Calculated properties

[r2SCAN+rVV10] slab model of the tetragonal ZrO2 (112) surface (P42/nmc, free-standing, 8 cation layers), top and bottom surfaces each with 1 HCl added per 37 Å², Miller indices of the 3.6 × 3.6 × 5.2 Å cell (remark: not checked against measurements; it may have no barrier to the lower form; sensitive to the arrangement of H; only metastable): cation sublattice layer spacing L7–L8 (L1 at the face with the higher vacuum level E_vac) = 1.686 Å
[r2SCAN+rVV10] substrate-free Hf0.5Zr0.5O2 film with a thickness of 8 cation layers, cut parallel to the (011) plane of the polar Pca21 crystal, polar c axis, alternating Hf and Zr planes, 1×2 supercell, 3 OH⁻ adsorbed on the positive surface and 3 H⁺ on the negative surface per 75 Å² cell (remark: not checked against measurements; it may have no barrier to the lower form; only metastable): cation interlayer distance d_7,8, counted from the positive polar face = 1.675 Å